Simulation summary

formula; space group; theory; result
CuAu-ordered Al0.5In0.5As; -; DFT-PBEsol; direction-averaged hole mass m_h (harmonic mean) 0.110 mₑ
4Hb-TaS2; P63/mmc; PBE+D3(BJ); mean density of states in a window of roughly ±0.4 eV centred on E_F 0.507 states/eV per atom